First-principles data

| Compound | Space group | System | Functional | Remark | Result |
|---|---|---|---|---|---|
| *CH₃ + *O → *CH₂ + *OH on Ir(111) | - | - | optB88-vdW//rev-vdW-DF2 | not checked against measurements | reaction energy (each species adsorbed separately) 0.25 eV |
| CH₃CH(CH₃)OH on the Si/Ti-terminated C54 TiSi₂(131) surface (a < b < c setting) | - | - | detailed balance with unit sticking on optB88-vdW//rev-vdW-DF2 | the same calculation in rev-vdW-DF2 missed its lab check on binding energies | log10 of the desorption rate constant in s⁻¹ (200 °C) 0.6; log10 of the desorption rate constant in s⁻¹ (300 °C) 3.3; log10 of the desorption rate constant in s⁻¹ (400 °C) 5.2 |
| CH₂CCHC/Ru(10-11) adsorption system | - | - | rev-vdW-DF2 | - | net Bader charge on the adsorbate -0.97 e; work function change on adsorption (one adsorbate per 0.93 nm²) -0.33 eV; highest harmonic wavenumber of the adsorbate 3026 cm-1 |
| ordered Hf₀.₅Zr₀.₅O₂ | Pc | substitutional Cu impurity at the Hf site (CuHf), spin magnetic moments of 1 and 0 μB in charge states -2 and -3, respectively | DD-r2SCAN | the host also self-traps holes; such values missed their lab check | emission width at 0 K (hole capture at charge -3) 0.51 eV |
| CH₂ precursor or reactant on an unpassivated monoclinic ZrO₂(-111) surface | - | 0.75 intact molecules per nm² | HSE06-D3//r2SCAN+rVV10 | not checked against measurements | adsorption energy (negative if bound) -3.23 eV |
| bare Co(0001) surface | - | surface Co atom (bonded to H and 9 Co; level with the adsorbate-free surface's top heavy atom; one of 2 alike) beside reacted SiH(NMe2)3 (split into C6H18N3Si (on Co) and H (on Co)), at a coverage of 1.19/nm² | PBEsol ΔSCF on r2SCAN+rVV10 geometries | its lab check passed, but had no case like this; other products may be lower; about the mean of a spin-split line | core-level Co 2p3/2 binding-energy shift (relative to the substrate's own line) -0.17 eV |
| Ge(100)-(2×1) with the dangling bond of each dimer atom saturated by H | - | band of the skeletal bend at N bonded to two C and Hf (mixed with the skeletal bend at Hf bonded to Ge and three N; the 2nd highest in wavenumber of 3 such; one mode per cell) at the reacting site after the step Ge-H* + Hf(NEtMe)4 → Ge-Hf(NEtMe)3* + HNEtMe, 1.3 nm² per periodic cell | r2SCAN+rVV10 | not checked against measurements; this method's intensities are noisy on Si and Ge, and weak ones by twofold or more; the product may have lower forms | infrared intensity (per cell, field normal to the surface) 2.2 km/mol |
| amorphous Si3N4 with 4.3 NH2 and 4.3 NH per nm² | - | reaction Mo(CO)6 → MoC6O6(NH2)* (in which the surface's Si-N bond parts, with what it took from the surface in brackets) at a full inhibitor layer of benzenethiol (bound by PhSH + NH2* → C6H5S* + NH3; 3.4 per nm²), 1.16 nm² cell, gas at 10 Pa | transition-state theory on ωB97M-V//r2SCAN+rVV10 | not checked against measurements; its edge-sharing tetrahedra may be unusually reactive; one patch of a glass that a learned potential made; the slab has a lower form; with estimated vibrations | log10 of the rate constant of the reaction from the adsorbed state in s⁻¹ (250 °C) -18.6 |
| amorphous In-Ga-Zn oxide (In:Ga:Zn = 3:1:1) | - | In atom (bonded to 5 O; 2.86 Å from the defect) at an O vacancy (charge +2; the missing O was bonded to 2 In and 2 Zn; nearest metals Zn at 2.2 Å, Zn at 2.7 Å, In at 2.9 Å, Ga at 3.1 Å and Ga at 3.1 Å) | LAK on r2SCAN geometries | such values missed their lab check, which had only other elements; a learned potential made the glass | quadrupole coupling C_Q of ¹¹⁵In 177 MHz |
| Sn on Ga's site in free-standing monolayer GaS | - | - | rev-vdW-DF2 | such values missed their lab check | transition level above valence band (+1/0) 1.49 eV; transition level below conduction band (+1/0) 0.94 eV; transition level relative to the vacuum level (+1/0) -4.96 eV; transition level above valence band (0/-1) 2.01 eV; transition level below conduction band (0/-1) 0.42 eV; transition level relative to the vacuum level (0/-1) -4.44 eV |
| fcc Cu Σ3(111)[1-10] symmetrical tilt grain boundary with Mn solute | - | one impurity atom per 0.66 nm² | PBEsol | the same calculation in r2SCAN missed its lab check | segregation energy from a substitutional site in bulk Cu (negative if bound) (most stable site) 0.02 eV |
| fluorinated hexagonal wurtzite (P6_3mc) ZnO(10-10) with 11.9 F/nm² | - | ligand transfer F* + TiCl4 → Cl* + TiFCl3, which hands Cl to a top Zn atom (originally bonded to 4 F and 1 O), 1.34 nm² slab cell | r2SCAN+rVV10 | this method missed its lab check on barriers; a higher saddle may lie on the way; a ligand has nearly transferred in the adsorbed state; a lower path may exist; includes a rearrangement after desorption; the barrier may be largely the molecule's release from another site; the saddle covers only part of the step; the surface is metastable, as it has a lower form | overall barrier (largest rise from any state to a later one, desorption included) 0.96 eV |
| the transition state in the aqueous oxidation of the Ge-Ge bond of Ge(SiH3)2(OH)-GeH3 (a cluster model of SiGe) by H2O2 | - | 3 further explicit waters, etchant at 1 mol/L, one-step oxidation; at this point: 2 Ge-O bonds form, Ge-Ge breaks, O-O breaks and 2 H transfers | B3LYP-D4/C-PCM | - | Ge-Ge distance (bond to the leaving group) 2.639 Å; magnitude of the imaginary frequency 542 cm-1; Ge-O distance (forming bond) 2.320 Å; angle between the forming bond and the bond to the leaving group 57 degrees |
| gas-phase reaction SiCpH3 → SiH3 + Cp | - | - | r2SCAN-D4//PBE0-D3(BJ) | not checked against measurements | bond dissociation enthalpy at 298 K 271.5 kJ/mol |
| the reactant complex of the gas-phase insertion SiH(CH3)3 + SiH2 → CH3Si(CH3)2SiH3 | - | singlet | PBE0-D3(BJ)//ωB97X-D3(BJ) | not checked against measurements | enthalpy at 298 K relative to the separated reactants -85.6 kJ/mol |
| amorphous 4:2:3 indium-gallium-zinc oxide | - | In atom (bonded to 6 O; 2.90 Å from the defect) at an O vacancy holding two H (charge +2; as one H on metal and a hydroxyl; the missing O was bonded to 2 In and 2 Ga; nearest metals Ga at 1.8 Å, Ga at 2.2 Å, In at 2.4 Å, In at 2.5 Å and Zn at 3.5 Å) | LAK on r2SCAN geometries | such values missed their lab check, which had only other elements; a learned potential made the glass; the sign means little, as η is near 1 | quadrupole coupling C_Q of ¹¹⁵In -180 MHz |